Simulation summary

Compound; Space group; System; Theory; Remark; Result
ZrCoPt₂; -; (100) slab, about 8 Å thick ({110} on the underlying tetragonal axes); PBEsol+DMFT; -; "maximum dynamically screened moment of a d shell in the paramagnetic state 1.794 μ_B; instantaneous d-shell moment (maximum over sites) 1.940 μ_B"
Cd₉SnSe₈; #8; middle pair; SOGGA; doubtful: it includes the strain energy of another functional's geometry; pair interaction energy (negative = attractive) -0.578 eV
W₂Al₃Ge; #38; -; DFT (LDA); doubtful: it includes the strain energy of another functional's geometry; E_f 0.00 eV/atom
RhNi5Cu6; P2/m; -; SevenNet-l3i5 (machine-learned potential); -; lowest ω_opt(Γ) (< 0 if imaginary) 71.68 cm-1
Ti2Ru4PtAl3; R3m; neutral Ru vacancy (site 2 of 4), 30-atom cell; DFT-HSE06; -; density of states within about 0.4 eV of the Fermi energy 0.270 states/eV per atom
pyrite-type GeN₂; -; Au_Ge, 1 in 8; DFT-HSE06; doubtful: the run may have ended in a false, metastable or unconverged electronic or spin state; "calculated widest DOS gap near the Fermi level E_F 1.432 eV; calculated HOMO-LUMO gap 0.000 eV; total spin magnetic moment of the cell 0.250 μ_B; largest on-site spin moment 0.103 μ_B"
BaCuBSe3; C2/m; (100) surface, 5.1 Å film; DFT-PBEsol; -; γ_surf 0.35 J/m^2
Pt₃Sn₂; #63; In_Sn (7-fold site), 1 in 12; MS-PBEl; doubtful: it includes the strain energy of another functional's geometry; substitution energy 0.43 eV
Ba4Ag3Ga; Pmm2; neutral Ba vacancy (next to 6 Ag and 1 Ga), 32-atom cell; HISS; -; density of states within about 0.4 eV of the Fermi energy 0.624 states/eV per atom
Y₂Al; #62; (001) surface plane, 9.4 Å film; mBEEF; doubtful: it includes the strain energy of another functional's geometry; γ_surf 1.24 J/m^2
Ta₃Pt; #223; V_Ta×, 32-atom cell; optPBE-vdW; -; density of states within about 0.4 eV of the Fermi energy 0.859 states/eV per atom
FeCo₆Ni₂; #12; -; DFT-r2SCAN; -; volume per atom 10.8 Å³/atom
SrGa₄O₇; #15; Sc_Ga (site 2 of 2), 1 in 8; DFT-HSE06; -; "lattice parameter a 13.60 Å; cell length b 9.319 Å; length of lattice vector c 5.747 Å; average bond length at the dopant site (4 nearest neighbors) 1.959 Å; relative change in volume per atom 2.196 %"
Ag₃Cu₂; #166; (112̄0) surface plane, 11.1 Å film; DFT (LDA); doubtful: it includes the strain energy of another functional's geometry; γ_surf 1.53 J/m^2
ordered PbS₀.₂Te₀.₈; #166; -; vdW-DF3-opt1; -; hole effective mass (harmonic mean over directions) 0.126 m_e
Ba₃Cu₆Si₂Ge; #12; -; DFT-HSE06; -; calculated band gap 0.00 eV